DFT results

With HSE06@PBE, we obtain for a free-standing 2D crystal of ordered W<sub>0.5</sub>Mo<sub>0.5</sub>S<sub>2</sub> (+2% in-plane uniaxial strain perpendicular to the shortest lattice vector) an ionization potential of 5.97 eV.